DFT results

formation of [CF3]⁻ and rearranged [P(CF3)]⁺ from P(CF3)2(g) by an electron-impact ion-pair process by B2GP-PLYP-D3(BJ)//ωB97X-D3(BJ) (remark: not checked against measurements) -> Eth (thermochemical, 0 K) 9.19 eV